First-principles data

| formula | symmetry | system | method | remark | WF [eV] |
|---|---|---|---|---|---|
| ordered Hf0.5Zr0.5N (001) surface | Pmmn | 16.3 Å film | DFT-r2SCAN | - | 3.64 |
| MoCoNi2Si5 (molybdenum cobalt nickel silicide) | I-4m2 | (100) facet, 7.5 Å film | vdW-DF2 | - | 4.79 |
| TiVCrMn | P4mm | (110) surface, 6.1 Å film | DFT-PBEsol | doubtful | 4.70 |
| BaAu2GaAl intermetallic | I-4m2 | (100) facet, 4.5 Å film | r2SCAN+D3(BJ)-ATM+SOC | - | 3.41 |